Computed values

[DFT-r2SCAN] Ca₃F₁₈GeSn₂ (R32, no. 155), constrained to the Sr₃Sn₂GeF₁₈ lattice: lowest photon energy hν with α ≥ 10 μm⁻¹ = 7.147 eV, R at 589 nm = 2.755 %, n at 589 nm = 1.398, extinction coefficient at 589 nm = 0.000, n at 193 nm = 1.575, extinction coefficient at 193 nm = 0.007
[DFT-PBEsol] Ta-Nb-W compound Ta₂NbW₈ (C2/m, no. 12), under an applied pressure of 6 GPa: volume per atom = 15.8 Å³/atom
[TPSSh] Pb5HgSeTe5 (P3m1): computed min. direct gap = 1.283 eV
[DFT-HSE06] ordered Al₀.₂₅Ga₀.₇₅Sb₀.₅As₀.₅ (R3m, no. 160): computed min. direct gap = 0.410 eV
[r2SCAN+rVV10] potassium titanium nitride (K₂TiN₂) (P3̄m1, no. 164): volume per atom = 18.1 Å³/atom
[PET-OMAD-S (machine-learned potential)] K2SrCdSb2 (P-4m2) (remark: without LO-TO splitting): highest optical phonon frequency at Γ = 165 1/cm
[MACE-MPA-0 (machine-learned potential)] Cr-Fe-Ni compound CrFe₂Ni₉ (P4/mmm, no. 123) (remark: without LO-TO splitting): highest optical phonon frequency at Γ = 264 1/cm
[DFT-r2SCAN] lithium aluminum carbide (LiAlC) (P6₃/mmc, no. 194): orientationally averaged effective hole mass (harmonic average) = 0.613 m_e